* GeSnS3Te (P3m1, No. 156), -1.5% (0001) biaxial strain: rev-vdW-DF2 (remark: doubtful) energy relative to the unstrained structure 1.694 meV/atom
* brownmillerite Sr2In2O5 (Ima2), +2.4% biaxial strain in the (100) plane, other dimensions held: PBEsol energy relative to the unstrained structure 12.72 meV/atom, average in-plane normal stress (+ tensile, − compressive) 5.184 GPa